DFT results

We ran r2SCAN+rVV10 with HSE06 band edges on a P substitutional on Se (P$_{Se}$) in 2H-WSe$_{2}$ (growth conditions chosen to minimise the dopant's formation energy, chemical potentials of -0.39 eV (P) and -0.68 eV (Se) referenced to the elements) (remark: not checked against measurements) and found that its defect formation energy of the -1 charge state for E$_{F}$ at the valence band edge is 1.31 eV and its formation energy with the Fermi level at midgap is 0.56 eV.
We ran r2SCAN+rVV10 with HSE06 band edges on a Ga substitutional on Sb (Ga$_{Sb}$) in rhombohedral Sb$_{2}$Te$_{3}$ (growth conditions chosen to minimise the dopant's formation energy, chemical potentials of -0.62 eV (Ga) and 0 eV (Sb) referenced to the elements) (remark: an unsure finite-size correction; not checked against measurements) and found that its defect formation energy of the 0 charge state for E$_{F}$ at the valence band edge is 0.62 eV, its defect formation energy of the -1 charge state for E$_{F}$ at the valence band edge is 0.76 eV, its defect formation energy of the -2 charge state for E$_{F}$ at the valence band edge is 0.95 eV and its formation energy with the Fermi level at midgap is 0.52 eV.
When an Al interstitial defect (Al$_{i}$) in beta-Si$_{3}$N$_{4}$ (under the most favourable growth conditions for the dopant, Δμ_Al = -1.02 eV relative to the elemental phase) is calculated with r2SCAN with HSE06 band edges (remark: a lower state may be missing; not checked against measurements), the defect formation energy of the +2 charge state for E$_{F}$ at the valence band edge is 0.74 eV, the defect formation energy of the +1 charge state for E$_{F}$ at the valence band edge is 2.42 eV, the defect formation energy of the -2 charge state for E$_{F}$ at the valence band edge is 14.82 eV, the defect formation energy of the -3 charge state for E$_{F}$ at the valence band edge is 19.73 eV and the formation energy with the Fermi level at midgap is 5.31 eV.
We ran r2SCAN with HSE06 band edges on a F interstitial defect (F$_{i}$) in tetragonal PbTiO$_{3}$ (space group P4mm) (under the most favourable growth conditions for the dopant, Δμ_F = -3.05 eV relative to the elemental phase) (remark: a lower state may be missing; not checked against measurements) and found that its defect formation energy of the +3 charge state for E$_{F}$ at the valence band edge is 1.79 eV, its defect formation energy of the -1 charge state for E$_{F}$ at the valence band edge is 3.47 eV and its formation energy with the Fermi level at midgap is 1.94 eV.
We ran r2SCAN with HSE06 band edges on a Cl substitutional on N (Cl$_{N}$) in Si$_{2}$CN$_{4}$ (space group Aea2) (on the 8b site with 1 C neighbours at a mean 1.21 Å, with chemical potentials relative to the elements of -1.2 eV for Cl and 0 eV for N) (remark: the host itself is unstable; the chemical potentials are unsure; not converged with the cell's size; not checked against measurements) and found that its defect formation energy of the +2 charge state for E$_{F}$ at the valence band edge is 1.45 eV, its defect formation energy of the +1 charge state for E$_{F}$ at the valence band edge is 2.22 eV, its defect formation energy of the 0 charge state for E$_{F}$ at the valence band edge is 2.37 eV and its formation energy with the Fermi level at midgap is 2.37 eV.
We ran r2SCAN+rVV10 with HSE06 band edges on a Cr substitutional on In (Cr$_{In}$) in cubic InAs (space group F-43m) (growth conditions chosen to minimise the dopant's formation energy, chemical potentials of -0.71 eV (Cr) and -0.63 eV (In) referenced to the elements) (remark: not checked against measurements) and found that its defect formation energy of the +1 charge state for E$_{F}$ at the valence band edge is 1.23 eV, its defect formation energy of the 0 charge state for E$_{F}$ at the valence band edge is 1.46 eV, its defect formation energy of the -1 charge state for E$_{F}$ at the valence band edge is 2.16 eV and its formation energy with the Fermi level at midgap is 1.44 eV.
When Cu on Mo's site in 2H-MoS2 (space group P63/mmc) (in the growth that favours it most, with chemical potentials relative to the elements of -0.49 eV for Cu and -2.83 eV for Mo) is calculated with r2SCAN+rVV10 with HSE06 band edges (remark: not checked against measurements), the defect formation energy of the +1 charge state for E$_{F}$ at the valence band edge is 3.69 eV, the defect formation energy of the 0 charge state for E$_{F}$ at the valence band edge is 3.66 eV, the defect formation energy of the -1 charge state for E$_{F}$ at the valence band edge is 4.19 eV, the defect formation energy of the -2 charge state for E$_{F}$ at the valence band edge is 5.29 eV, the defect formation energy of the -3 charge state for E$_{F}$ at the valence band edge is 6.95 eV and the formation energy with the Fermi level at midgap is 3.45 eV.
When a Cu interstitial defect (Cu$_{i}$) in romarchite (SnO) (under the most favourable growth conditions for the dopant, Δμ_Cu = -0.03 eV relative to the elemental phase) is calculated with r2SCAN+rVV10 with HSE06 band edges + a hydrogenic model with r2SCAN's band mass (remark: an unsure finite-size correction; a lower state may be missing; not checked against measurements), the defect formation energy of the 0 charge state for E$_{F}$ at the valence band edge is 1.89 eV.